Calculated properties

crystal & case & method & remark & passivation reaction energy (negative if exothermic) exchanging atoms with Cl2 molecules and O2 molecules (Fermi level at mid-gap of monolayer WSe2) [eV] \\
\hline
Cl substituting for the O of an O dangling bond backed by a single Al, near the a-Al2O3/monolayer WSe2 interface & 1.2 Å into the a-Al2O3 from interface 2 & HSE06+D3(BJ) & one site in one model; the defect moves or rebonds away from this site; includes a wider rearrangement of the stack; not checked against measurements & 0.91 \\